Calculated properties

We ran r2SCAN on Au dissolved in PtAl$_2$ (space group Fm$\bar{3}$m) (chemical-potential range limited by precipitation of the pure elements or by vacancies forming spontaneously, without other compounds as competing phases) (remark: this method missed its lab check; this route is in doubt) and found that its equilibrium activation energy for diffusion by the Al vacancy mechanism, relative to its most stable site (Pt-rich limit) is 1.88 eV and its activation energy for Al-vacancy-mediated diffusion at equilibrium under Al-rich conditions, referenced to the most stable site is 6.30 eV.